Crystal & Space group & System & Method & Remark & Energy of formation [eV] \\
\hline
LaPd6Te2 & Cm & neutral antisite palladium on the tellurium sublattice (Pd_Te) (5-fold site), relative to the pure elements, supercell of 36 atoms & r2SCAN & - & 2.40 \\
In2Al6AsSb7 & P3m1 & neutral Sb vacancy (site 5 of 7), 48-atom cell, from the pure elements & r²SCAN+D3(BJ)-ATM & doubtful: it includes the strain energy of another functional's geometry & 4.17 \\
AuNi2Sc & P4/mmm & neutral vacancy on the gold sublattice (V_Au), relative to the pure elements, supercell of 32 atoms & PET-OMat-S (machine-learned potential) & - & 2.34 \\
Cd3HgSe2Te2 & Pm & neutral Hg-on-Cd antisite (site 3 of 3), 32-atom cell, from the pure elements & PET-MAD-S 1.6 (machine-learned potential) & - & 0.81 \\